Calculated properties

r2SCAN meta-GGA predicts that a (0001)-oriented surface of iron carbide Fe7C3 (No. 186) (4 Fe termination above 3 Fe) has a work function of 4.41 eV.
r2SCAN meta-GGA predicts that a (110)-oriented surface of yttrium iron silicide Y2Fe3Si5 (No. 128) (Y termination above Si) has a work function of 3.39 eV.
r2SCAN meta-GGA gives a (001)-oriented surface of Y2RhGa3 intermetallic (No. 8) (YRh termination above Ga) a work function of 2.99 eV.
r2SCAN meta-GGA predicts that a (10-11)-oriented surface of Y8CuAl3 intermetallic (No. 186) (YAl2 termination above Y) has a work function of 3.49 eV.
r2SCAN meta-GGA gives a (001)-oriented surface of lanthanum palladium arsenide LaPdAs2 (No. 63) (LaPdAs2 termination above LaPdAs2) a work function of 3.88 eV.
r2SCAN meta-GGA predicts that the (101) surface of La3In4Ge (I4/mcm) (ending in Ge over In) has a work function of 3.59 eV.
r2SCAN meta-GGA predicts that the (001) surface of TiNbO4 (Cm) (ending in half a plane of Nb over TiO) has a work function of 3.85 eV.
r2SCAN meta-GGA predicts that the (001) surface of UMoC2 (Pnma) (ending in C over U) has a work function of 4.31 eV.
r2SCAN meta-GGA gives a (110)-oriented surface of lanthanum silicide La5Si4 (No. 92) (2 La termination above 2 Si) a work function of 2.48 eV.
r2SCAN meta-GGA predicts that the (110) surface of In2IrO6 (P42/mnm) (ending in O over 2 O) has a work function of 6.57 eV.
r2SCAN meta-GGA predicts that a (001)-oriented surface of scandium indium sulfide Sc3InS (No. 62) (In termination above Sc) has a work function of 3.99 eV.
r2SCAN meta-GGA gives a (0001)-oriented surface of lanthanum yttrium palladium arsenide LaYPd2As2 (No. 164) (a half-occupied layer of La termination above As) a work function of 2.18 eV.
r2SCAN meta-GGA gives a (10-11)-oriented Cr2GaN MAX phase surface (Ga termination above Cr) a work function of 4.35 eV.
r2SCAN meta-GGA predicts that a (101)-oriented surface of barium indium oxide Ba11In6O3 (No. 140) (2 Ba termination above Ba and In) has a work function of 2.28 eV.
r2SCAN meta-GGA gives a (011)-oriented surface of NiIr2 intermetallic (No. 71) (Ni termination above Ir) a work function of 4.65 eV.
r2SCAN meta-GGA predicts that a (001)-oriented NbSiP surface (No. 129) (P termination above Nb) has a work function of 5.42 eV.
r2SCAN meta-GGA predicts that the (001) surface of LaNiBN (P4/nmm) (ending in N over La) has a work function of 2.11 eV.
r2SCAN meta-GGA predicts that a (101)-oriented MnP-type CoP surface (P termination above P and 2 Co) has a work function of 5.40 eV.
r2SCAN+rVV10 gives the (001) surface of Ag2GaSbTe4 (Fmm2) (ending in half a plane of Ag over 2 Te) a work function of 4.48 eV.
r2SCAN meta-GGA predicts that the (100) surface of CaLaMg (P4/nmm) (ending in CaLaMg over CaLaMg) has a work function of 2.90 eV.
r2SCAN meta-GGA predicts that the (010) surface of Zr4C3O (Cmmm) (ending in Zr2CO over Zr2C2) has a work function of 2.35 eV.
r2SCAN meta-GGA gives a (101)-oriented surface of magnesium silicide Mg2Si (No. 62) (MgSi termination above Mg) a work function of 3.83 eV.
r2SCAN meta-GGA gives a (110)-oriented surface of Sc3Pt2Au intermetallic (No. 123) (Sc3Pt2Au termination above Sc3Pt2Au) a work function of 3.59 eV.
r2SCAN meta-GGA predicts that a (001)-oriented surface of lutetium copper silicide Lu3Cu4Si4 (No. 71) (LuSi2 termination above Lu) has a work function of 4.47 eV.
r2SCAN meta-GGA gives the (101) surface of MgHfRhIn (P4mm) (ending in Mg over Rh) a work function of 3.71 eV.
r2SCAN meta-GGA gives the (10-10) surface of La16Al13 (P-62m) (ending in Al over 2 La) a work function of 3.25 eV.
r2SCAN meta-GGA gives a (111)-oriented eta-Ti3Cu3O surface (3 Ti termination above CuO3) a work function of 3.47 eV.
r2SCAN meta-GGA predicts that the (101) surface of CaCo2As2 (I4/mmm) (ending in As over Co) has a work function of 4.76 eV.
r2SCAN+rVV10 predicts that the (0001) surface of Bi10Te3 (R-3m) (ending in Bi over Bi, Bi, Bi, Bi, Bi and Bi) has a work function of 4.09 eV.
r2SCAN meta-GGA gives a (0001)-oriented surface of zirconium gallium nitride Zr10Ga6N (No. 162) (a half-occupied layer of Zr termination above 3 Ga) a work function of 3.42 eV.
r2SCAN meta-GGA predicts that the (112) surface of Y2Ni3PdGa4 (P-4m2) (ending in NiGa over Y2NiPdGa2) has a work function of 4.04 eV.
r2SCAN meta-GGA gives the (10-12) surface of AgIrSbO6 (P-31c) (ending in 2 O over 2 O and IrSb) a work function of 6.66 eV.